First-principles data

ωB97X-D3(BJ) predicts that the first-order saddle point for formation of Zn(CH2)(CH3) and OH from Zn(CH3)2 and atomic O via gas-phase abstraction (on the triplet potential energy surface) has a sum of atomic spin populations over the first reactant of 1.43.
ωB97X-D3(BJ) predicts that the reactant complex of the gas-phase abstraction Ti(N(CH3)2)2Cl2 + H → Ti(N(CH3)2)2Cl + HCl (doublet state) has a sum of atomic spin populations over the first reactant of 0.86.
ωB97X-D3(BJ) predicts that an intermediate minimum on the potential energy surface for the gas-phase ligand exchange MoI4 + Zn(C2H5)2 → Mo(C2H5)I3 + Zn(C2H5)I (triplet, with both the old and the new bonds, off the path) has a sum of atomic spin populations over the first reactant of 1.92.